Computed values

| crystal | symmetry | system | functional | remark | result |
|---|---|---|---|---|---|
| amorphous In-Ga-Zn oxide (In:Ga:Zn = 2:1:1) | - | nearest metal to an H on metal at an O vacancy holding one H (charge +1) | HSE06 ΔSCF on r2SCAN geometries | not checked against measurements; a learned potential made the glass; without the cell's charged background, about 0.2 eV higher per unit of positive charge | Ga 2p BE shift vs. the defect-free film's Ga mean (average of 8 Ga sites) 0.27 eV; minimum Ga 2p core-level binding-energy shift over 8 Ga sites (relative to the Ga mean in the defect-free film) -0.05 eV; Ga 2p core-level shift (CLS) from the mean Ga 2p BE of the defect-free film, maximum across the 8 sites that are Ga 0.63 eV |
| non-crystalline Ga-Zn oxide of metal composition Ga:Zn = 5:1 | - | nearest metal to an H on metal at an O vacancy holding one H (charge -1; with two electrons trapped on metals) | HSE06 ΔSCF on r2SCAN geometries | not checked against measurements; a learned potential made the glass; without the cell's charged background, about 0.2 eV higher per unit of positive charge; some sites include a lasting rearrangement of the glass | Ga 2p BE shift vs. the defect-free film's Ga mean (average of 21 Ga sites) -0.33 eV; minimum Ga 2p core-level binding-energy shift over 21 Ga sites (relative to the Ga mean in the defect-free film) -0.82 eV; Ga 2p core-level shift (CLS) from the mean Ga 2p BE of the defect-free film, maximum across the 21 sites that are Ga 0.44 eV; Ga 2p XPS binding energy shift from the gallium average of the defect-free film, mean of the 12 sites coordinated to 3 O and 1 H -0.33 eV; Ga 2p XPS binding energy shift from the gallium average of the defect-free film, mean of the 9 sites coordinated to 4 O and 1 H -0.34 eV |
| amorphous indium gallium zinc oxide with an atomic ratio of In:Ga:Zn = 2:3:1 | - | Ga atom (with a share of the trapped electrons; neighbours O at 1.90, 1.97, 1.97 and 2.00 Å; nearest metal Ga at 2.91 Å; 1.83 Å from the defect) at an O vacancy (charge 0; the missing O was bonded to 1 In and 2 Ga; nearest metals In at 1.6 Å, Ga at 1.8 Å, Ga at 2.1 Å, In at 2.9 Å and In at 3.6 Å) | r2SCAN ΔSCF | not checked against measurements; a learned potential made the glass | Ga 2p BE shift vs. mean Ga BE of the defect-free film -0.37 eV |
| amorphous indium gallium zinc oxide with an atomic ratio of In:Ga:Zn = 1:4:1 | - | Ga atom (neighbours O at 1.85, 1.87, 1.90 and 1.90 Å; nearest metal Ga at 3.08 Å), quenched structure 5, no defects | r2SCAN ΔSCF | not checked against measurements; a learned potential made the glass | Ga 2p BE shift vs. mean Ga BE of the defect-free film 0.28 eV |
| non-crystalline In-Ga oxide of metal composition In:Ga = 1:1 | - | Ga atom (neighbours O at 1.86, 1.87, 2.00 and 2.03 Å; H at 1.65 Å; nearest metal In at 3.05 Å; 1.65 Å from the defect) at an O vacancy holding one H (charge +1; as H on metal; the missing O was bonded to 1 In and 2 Ga; nearest metals Ga at 1.9 Å, In at 2.2 Å, Ga at 2.4 Å, Ga at 2.9 Å and Ga at 3.5 Å) | r2SCAN ΔSCF | not checked against measurements; a learned potential made the glass; without the cell's charged background, about 0.2 eV higher per unit of positive charge | Ga 2p BE shift vs. mean Ga BE of the defect-free film 0.19 eV |
| non-crystalline In-Ga oxide of metal composition In:Ga = 2:1 | - | Ga atom (neighbours O at 1.88, 1.94, 1.98 and 2.04 Å; H at 1.67 Å; nearest metal In at 3.17 Å; 1.67 Å from the defect) at an O vacancy holding one H (charge -1; as H on metal; the missing O was bonded to 3 In and 1 Ga; nearest metals In at 1.9 Å, Ga at 2.1 Å, In at 2.1 Å, In at 2.6 Å and In at 3.3 Å) | LAK ΔSCF on r2SCAN geometries | not checked against measurements; a learned potential made the glass; the structure isn't a minimum in HSE06; it may ionize in a larger cell; metals trap two of the electrons, and in HSE06 such forms are almost never as stable as charge +1; without the cell's charged background, about 0.2 eV higher per unit of positive charge | Ga 2p BE shift vs. mean Ga BE of the defect-free film -0.02 eV |
| amorphous indium gallium zinc oxide with an atomic ratio of In:Ga:Zn = 1:3:2 | - | Ga atom (neighbours O at 1.82, 1.82, 1.83 and 1.84 Å; nearest metal Ga at 2.81 Å; 2.44 Å from the defect) at interstitial H (charge +1; as a hydroxyl; nearest metals Ga at 2.4 Å, Zn at 2.6 Å, Ga at 2.7 Å, Ga at 2.9 Å and Zn at 3.0 Å) | r2SCAN ΔSCF | not checked against measurements; a learned potential made the glass; without the cell's charged background, about 0.2 eV higher per unit of positive charge | Ga 2p BE shift vs. mean Ga BE of the defect-free film 0.46 eV |
| amorphous indium gallium zinc oxide with an atomic ratio of In:Ga:Zn = 1:2:1 | - | Ga atom (neighbours O at 1.92, 1.93, 1.98 and 2.06 Å; H at 1.66 Å; nearest metal Zn at 2.88 Å; 1.66 Å from the defect) at an O vacancy holding one H (charge +1; as H on metal; the missing O was bonded to 1 In, 1 Ga and 1 Zn; nearest metals Zn at 2.0 Å, Ga at 2.0 Å, In at 2.9 Å, Ga at 3.1 Å and Ga at 3.2 Å) | HSE06 ΔSCF on r2SCAN geometries | not checked against measurements; a learned potential made the glass; without the cell's charged background, about 0.2 eV higher per unit of positive charge | Ga 2p BE shift vs. mean Ga BE of the defect-free film 0.40 eV |
| zinc-blende GaP | F-43m | N on P's site next to Zn on Ga's site, charge -1, atom: Ga with 1 N at 2.01 Å and 3 P at 2.40 to 2.41 Å, 2.0 Å from the defect | HSE06 ΔSCF on r2SCAN geometries | such values missed their lab check, which had only other elements; one k-point can split like atoms by about 0.3 eV | Ga 2p binding energy shift with respect to the pristine bulk -0.10 eV |
| non-crystalline In-Ga oxide of metal composition In:Ga = 1:2 | - | Ga atom (neighbours O at 1.84, 1.99, 2.12 and 2.15 Å; H at 1.58 Å; nearest metal Ga at 2.94 Å; 1.58 Å from the defect) at an O vacancy holding one H (charge +1; as H on metal; the missing O was bonded to 3 Ga; nearest metals Ga at 1.9 Å, Ga at 2.3 Å, Ga at 2.7 Å, Ga at 2.9 Å and Ga at 2.9 Å) | LAK ΔSCF on r2SCAN geometries | not checked against measurements; a learned potential made the glass; without the cell's charged background, about 0.2 eV higher per unit of positive charge | Ga 2p BE shift vs. mean Ga BE of the defect-free film -0.10 eV |
| amorphous Ga-Zn oxide (Ga:Zn = 2:1) | - | Ga atom (neighbours O at 1.84, 1.86 and 1.89 Å; H at 1.56 Å; nearest metal Ga at 2.78 Å; 1.56 Å from the defect) at an O vacancy holding one H (charge -1; as H on metal; the missing O was bonded to 3 Ga; nearest metals Ga at 1.2 Å, Ga at 1.8 Å, Ga at 2.8 Å, Ga at 2.9 Å and Zn at 3.5 Å) | LAK ΔSCF on r2SCAN geometries | not checked against measurements; a learned potential made the glass; metals trap two of the electrons; without the cell's charged background, about 0.2 eV higher per unit of positive charge | Ga 2p BE shift vs. mean Ga BE of the defect-free film -0.46 eV |
| non-crystalline In-Ga oxide of metal composition In:Ga = 1:5 | - | Ga atom (neighbours O at 1.82, 1.84, 1.85 and 1.87 Å; nearest metal In at 3.11 Å; 2.11 Å from the defect) at an O vacancy (charge +2; the missing O was bonded to 4 Ga; nearest metals Ga at 2.1 Å, Ga at 2.3 Å, Ga at 2.4 Å, Ga at 2.7 Å and Ga at 3.1 Å) | HSE06 ΔSCF on r2SCAN geometries | not checked against measurements; a learned potential made the glass; includes a lasting rearrangement of the glass; without the cell's charged background, about 0.2 eV higher per unit of positive charge | Ga 2p BE shift vs. mean Ga BE of the defect-free film 0.61 eV |